Compound; Symmetry; expt.; Functional; Result
NaVO2(OH)2; Fdd2; -; r²SCAN; formation energy from the elements -1.92 eV/atom
YbAgGe; P-62m; density 9.801 g/cm³ (ZrNiAl type, 298 K, from lattice constants); r²SCAN; "ρ 9.49 g/cc; energy relative to competing phases -18 meV atom⁻¹; crystal binding energy relative to isolated atoms 3.49 eV/atom; density of states at the Fermi level 1.73 per eV per atom"